Simulation summary

When neutral Bi$_{\mathrm{Hf}}$ in Hf$_6$PtBi (space group No. 200) (vs. pure elements, 32 atoms/cell) is calculated with PET-OMat-S (machine-learned potential), the formation energy is 0.89 eV. When neutral Pt$_{\mathrm{Nb}}$ in Nb$_2$PtNi (space group No. 123) (vs. pure elements, 32 atoms/cell) is calculated with r²SCAN, the formation energy is -0.06 eV. We ran HSE on a neutral Fe-on-Au antisite in FeRh4AuGa2 (space group P4/mmm) (32-atom cell, from the pure elements) (remark: doubtful: it includes the strain energy of another functional's geometry) and found that its formation energy is -1.60 eV. When neutral Pd$_{\mathrm{Ag}}$ in PtPdAgAl (space group No. 99) (vs. pure elements, 32 atoms/cell) is calculated with GGA-PBEsol, the formation energy is 0.06 eV. When neutral V$_{\mathrm{O}}$ in TaOCl$_2$Br (space group No. 12) (vs. pure elements, 30 atoms/cell) is calculated with MACE-MPA-0+D3(BJ) (machine-learned potential), the formation energy is 5.11 eV. When a neutral Ru vacancy in Ru4Ir5 (space group I4/mmm) (27-atom cell, Ru-rich) is calculated with HSE (remark: doubtful: it includes the strain energy of another functional's geometry), the formation energy is 2.96 eV. When a neutral Ga vacancy (8-fold site) in Sr2MgPt4Ga3 (space group P-4m2) (40-atom cell, from the pure elements) is calculated with rMS-RPBEl (remark: doubtful: it includes the strain energy of another functional's geometry), the formation energy is 1.91 eV. We ran HSE on a neutral Sb vacancy in Ti4AuSbN2 (space group P-6m2) (32-atom cell, from the pure elements) (remark: doubtful: it includes the strain energy of another functional's geometry) and found that its formation energy is 0.50 eV.